First-principles data

compound & space group & method & remark & result \\
\hline
trigonal MnFeCl6 & P31 & r²SCAN+U+rVV10 & - & largest atomic moment 3.96 μB; magnetisation 0.07 T; lead of parallel spins over the best other order -78 meV per magnetic atom \\
LiMnGeF7 & P3 & r²SCAN+rVV10 & the magnetic order is undecided & largest atomic moment 4.24 μB; magnetisation 0.17 T; lead of parallel spins over the best other order -16 meV per magnetic atom \\
UMgRu2 & Fm-3m & GGA-PBE & - & largest atomic moment 1.24 μB; magnetisation 0.20 T; size of the spin polarisation at Fermi level 69 %; lead of parallel spins over the best other order 33.4 meV per magnetic atom \\
Sr2FeTcO6 & C2/m & r²SCAN & - & largest atomic moment 3.81 μB; magnetisation 0.29 T; size of the spin polarisation at Fermi level 100 %; lead of parallel spins over the best other order -196 meV per magnetic atom \\